{"formula": "hexagonal lanthanum sesquioxide", "case": "Fe dopant on a La site (FeLa), 0 charge state, S = 5/2, near-C3v symmetry", "xc": "DFT-HSE06", "summed spin population Σρ(Fe) [electrons]": 4.19, "summed spin population Σρ(La) [electrons]": 0.03, "summed spin population Σρ(O) [electrons]": 0.78}
{"formula": "beta-gallium sesquioxide", "case": "pair made of the H interstitial and a Fe dopant on a Ga site (H_i–Fe_Ga), charge state 0, S = 2, Ga site with 6 O neighbors at 2.00 Å on average, approximate C1 symmetry", "xc": "DD-PBE0 on HSE06 geometries", "summed spin population Σρ(Fe) [electrons]": 3.71, "summed spin population Σρ(Ga) [electrons]": 0.02, "summed spin population Σρ(H) [electrons]": 0.00, "summed spin population Σρ(O) [electrons]": 0.27}